First-principles data

| formula | case | method | remark | zero-point vibrational energy (ZPVE) correction to the forward barrier height, with H [eV] | ΔZPE of the forward barrier for D [eV] | zero-point shift of the backward barrier, protium [eV] | ΔE_ZPE,rev (D) [eV] | ΔZPE of reaction for H [eV] | ΔE_ZPE (reaction, D) [eV] |
|---|---|---|---|---|---|---|---|---|---|
| oxygen vacancy (V_O) close to the interface between amorphous SiO₂ and amorphous InGaZnO₄ (model 2) | 5.4 Å into the amorphous SiO2 from interface 1, total charge 0, reaction: Si-Si + H2S → Si-SH + H-Si | DFT (r2SCAN) | one path at one site in one model; an end point may not be fully relaxed; more than one step, with one saddle converged; the path dips below its start; only H's modes are counted; not checked against measurements | -0.068 | -0.048 | -0.096 | -0.068 | 0.028 | 0.020 |
| Si dangling bond bonded to two O atoms and one Si atom near the interface between SiO₂ and Si(111) | 1.4 Å into the amorphous SiO2 from interface 1, total charge 0, reaction: Si• + NH3 → Si-NH2 + H | DFT (r2SCAN) | one path at one site in one model; the released atom ends up bonded, not free; an end point may not be fully relaxed; more than one step, with one saddle converged; the path dips below its end; only H's modes are counted, with one too many at the saddle; not checked against measurements | -0.005 | -0.004 | 0.152 | 0.107 | -0.157 | -0.111 |
| Si dangling bond backed by two C and one N near the nitrided SiO₂/4H-SiC(112̄0) interface | 0.6 Å into the 4H-SiC from interface 2, total charge 0, reaction: Si• + NH3 → Si-NH2 + H | DFT (r2SCAN) | one path at one site in one model; the bonds that change differ from those named; only H's modes are counted; not checked against measurements | -0.203 | -0.143 | 0.091 | 0.065 | -0.294 | -0.208 |
| threefold-coordinated N with a dangling bond (bonded to three Ga) near SiO₂/GaN interfaces on polar GaN faces | 1.0 Å into the GaN from interface 2, the N face, (000-1), of GaN against SiO2, total charge 0, reaction: N• + H2 → N-H + H | DFT (r2SCAN) | one path at one site in one model; the reactants have a lower arrangement; the products have a lower arrangement; only H's modes are counted; not checked against measurements | -0.090 | -0.064 | -0.057 | -0.040 | -0.033 | -0.023 |
| vacant S site near the amorphous Al₂O₃/monolayer MoS₂ interface | 1.5 Å into the monolayer MoS2 from interface 1, total charge +1, reaction: H in the S vacancy → the vacancy + H on a nearby anion | r2SCAN+rVV10 | one path at one site in one model; only H's modes are counted; not checked against measurements | 0.010 | 0.007 | -0.135 | -0.096 | 0.146 | 0.103 |
| N dangling bond (backed by two Si) near the interface of Si₃N₄ on the polar faces of GaN | 1.8 Å into the amorphous Si3N4 from interface 2, the N face, (000-1), of GaN against Si3N4, total charge 0, reaction: N-H → bare N + H on a nearby anion | DFT (r2SCAN) | one path at one site in one model; only H's modes are counted; not checked against measurements | -0.139 | -0.098 | -0.156 | -0.110 | 0.016 | 0.012 |
| As dangling bond (backed by two Ga and one As) near the interface of Al2O3 on As-terminated GaAs(001) | 1.2 Å into the GaAs from interface 1, the upper As-terminated (001) face of GaAs against Al2O3, total charge +1, reaction: As-H + H in a bond of the channel → bare As + H2 | DFT (r2SCAN) | one path at one site in one model; a route with other bond changes is lower; the bonds that change differ from those named; only H's modes are counted; not checked against measurements | -0.082 | -0.058 | -0.128 | -0.090 | 0.045 | 0.032 |
| Ge dangling bond with two Ge and one Si back-bond near the SiO₂/Si₀.₂₅Ge₀.₇₅(001) interface, the Si₀.₂₅Ge₀.₇₅ relaxed | 0.5 Å into the Si0.25Ge0.75 from interface 2, total charge 0, reaction: Ge• + H2O → Ge-OH + H | DFT (r2SCAN) | one path at one site in one model; the released atom ends up bonded, not free; only H's modes are counted; not checked against measurements | -0.209 | -0.148 | -0.105 | -0.074 | -0.104 | -0.074 |
| regular network O atom close to the interface of amorphous Al₂O₃ on amorphous InGa₃Zn₂O₈ | 0.3 Å into the amorphous InGa3Zn2O8 from interface 1, total charge +1, reaction: O-H → H on another O, sought towards the channel's middle | DFT (r2SCAN) | one path at one site in one model; only H's modes are counted; not checked against measurements | -0.134 | -0.095 | -0.132 | -0.093 | -0.002 | -0.002 |
| O vacancy near the interface of orthorhombic Hf₀.₅Zr₀.₅O₂(100) on amorphous SiO₂ | 3.0 Å into the orthorhombic Hf0.5Zr0.5O2 from interface 1, total charge +1, reaction: H in the O vacancy → the vacancy + H on a nearby anion | DFT (r2SCAN) | one path at one site in one model; only H's modes are counted; not checked against measurements | 0.072 | 0.051 | -0.044 | -0.031 | 0.117 | 0.083 |
| Ge2Si≡Si• center near the interface of HfO₂/SiO₂ with Si₀.₇₅Ge₀.₂₅(001) coherently strained to Si | 0.6 Å into the Si0.75Ge0.25 from interface 4, the lower (001) face of Si0.75Ge0.25 against SiO2, total charge 0, reaction: Si-H → H in one of that atom's back bonds | DFT (r2SCAN) | one path at one site in one model; only H's modes are counted; the same calculation in HSE06 missed its lab check | -0.055 | -0.039 | -0.023 | -0.017 | -0.032 | -0.023 |
| near-interfacial V_O in an amorphous HfO₂/InGaZnO₄ bilayer, both layers amorphous | 1.0 Å into the amorphous InGaZnO4 from interface 1, total charge +1, reaction: H in the O vacancy → the vacancy + H on a nearby anion | DFT (r2SCAN) | one path at one site in one model; may include a change elsewhere in the stack; the products have a lower arrangement; only H's modes are counted; not checked against measurements | -0.067 | -0.047 | -0.197 | -0.139 | 0.130 | 0.092 |